DFT results

C6H8N2O3S in P2_1/c, no. 14; r²SCAN+rVV10; energy separation between the two highest valence bands 0.00 eV